When the Cd_In defect in Hf4ZnInC2 (hafnium zinc indium carbide) (space group P-6m2, #187) (1 of 4 replaced) is calculated with DFT-PBEsol, the near-Fermi-level density of states (DOS, window half-width ≈ 0.4 eV) is 0.523 states/eV per atom. We ran r2SCAN+D3(BJ) on the Va_Se[0] defect in 2H-niobium diselenide (space group P6_3/mmc, #194) (24 atoms/cell) and found that its average nearest-neighbor outward relaxation at the defect site is 0.215 Å and its maximum host-atom displacement is 0.467 Å. When the (100) surface of GaB4As5 (space group Imm2) (3.5 Å film) is calculated with WC (remark: doubtful: it includes the strain energy of another functional's geometry), the surface energy is 0.9 J m-2. When Lu substituting for La (site 1 of 4) in H-type La2Si2O7 (space group P-1) (1 in 8) is calculated with PBEsol0, the calculated largest eigenvalue gap in the neighborhood of the Fermi level is 7.288 eV and the calculated energy of the lowest unoccupied state relative to the highest occupied state is 7.288 eV. We ran DD-RSH-CAM on the C_O defect (next to 3 Al) in CaTi2O4-type magnesium aluminate (4.17% C-doped) and found that its calculated largest eigenvalue gap in the neighborhood of the Fermi level is 4.448 eV, its calculated energy of the lowest unoccupied state relative to the highest occupied state is 4.448 eV, its total spin magnetic moment of the cell is 2 μ_B and its maximum atom-resolved spin moment is 1.100 μ_B. When TiIrO4 (titanium iridium oxide) (space group Pmn2_1, #31) is calculated with OFR2, the calculated bandgap is 0.0 eV. We ran SevenNet-l3i5 (machine-learned potential) on the (101) surface of Ti5AlPb2 intermetallic (space group I4/mcm, #140) (4.6-Å-thick slab) and found that its surface energy is 0.9 J m-2. When Fe2Rh6B (space group Fm-3m) is calculated with DFT-PBEsol, the unit cell dimension a is 7.731 Å. We ran DFT-r2SCAN on the (11-20) surface of Co4ZnGa3 intermetallic (space group R-3m, #166) (8.0-Å-thick slab) (remark: doubtful: the cells may be in different spin or electronic states, so their differences needn't come from the stated change) and found that its surface energy is 2.0 J m-2. When ScHfZr5Ti intermetallic (space group Amm2, #38) is calculated with MACE-MPA-0 (machine-learned potential), the Voigt–Reuss–Hill shear modulus is 40.59 GPa, the Hill-averaged Young's modulus is 106.7 GPa, the frequency of the highest optical mode at Γ in the computed cell is 168.1 cm^-1, the enthalpy of mixing ΔH_mix from the Amm2 end members ScHfZr6 and ScHfTi6 is 15.25 meV atom⁻¹, the νH is 0.314 and the vL (polycrystal) is 4.716 km/s. We ran r2SCAN+SOC on CaTi2In4 intermetallic (space group I4/mmm, #139) and found that its calculated bandgap is 0.0 eV. When the Ge_Sn defect (site 2 of 3) in AuCu2Sn3 intermetallic (space group P-3m1, #164) (1 of 18 replaced) is calculated with DFT-r2SCAN, the substitution energy is 0.4 eV. We ran DFT-r2SCAN on the (110) surface of Ti3RuPd4 (space group P4/mmm) (4.5 Å film) and found that its average nearest-neighbor distance is 2.506 Å, its separation of the film's two opposite outermost atomic planes is 2.197 Å and its minimum atomic pair distance r_min is 2.480 Å. When the (100) surface of Pt2CuAl intermetallic (space group I4/mmm, #139) (8.0-Å-thick slab) is calculated with r2SCAN+SOC, the near-Fermi-level density of states (DOS, window half-width ≈ 0.2 eV) is 0.419 states/eV per atom. We ran DFT-HSE06 on a (0001) film of Sc4Co2Au (about 14 Å thick (on the ordered crystal's own axes), with Y for the outermost Sc) and found that its calculated bandgap is 0.0 eV. We ran DFT-HSE06 on the (110) surface of TaO2 (space group I41/a) (6.8 Å film) (remark: doubtful: it includes the strain energy of another functional's geometry) and found that its surface energy is 0.9 J m-2.